DFT results

Crystal & Symmetry & System & Theory & Result \\
\hline
gallium niobate & C2/m & point defect Zn_{Ga}, 16.7% Zn doping & GGA-PBEsol & net spin moment of the cell 1 μB; largest spin moment on one atom 0.202 μB \\
ordered Sn0.125Ge0.25Si0.625 & P-42m & - & r²SCAN & lattice constant a 5.637 Å; lattice constant c 5.630 Å \\